Calculated properties

The Sn_{Pt} defect in cubic AlPt3 [Pm-3m] (substituted fraction x = 1/24) was studied in r²SCAN, where its mean density of states in a window of roughly ±0.4 eV centred on EF equals 0.420 states/eV per atom.
Within HSE12, Li substituting for Mg in Sr2MgZn [Fm-3m] (1 in 8) is found to have a mean density of states in a window of roughly ±0.4 eV centred on EF of 0.660 states/eV per atom.